Simulation summary

## LiYHfZrO6 [I-4]
PBE results
heat of formation: -3.2 eV atom⁻¹

## Rb6ClBr5 [C2/m]
PBEsol results
V/N: 33 Å^3/atom